Calculated properties

r2SCAN+rVV10 predicts that a single Cu adatom on monolayer 1T-HfSe2 (remark: may depend on the cell and k-mesh) has a distance to the nearest Se atom (at the easiest hop's saddle) of 2.23 Å, a height above the clean surface's outermost atom (at the easiest hop's saddle) of 0.86 Å, a Bader charge (at the easiest hop's saddle) of 0.37 e and a magnitude of its Hirshfeld spin moment (at the easiest hop's saddle) of 0.00 μB.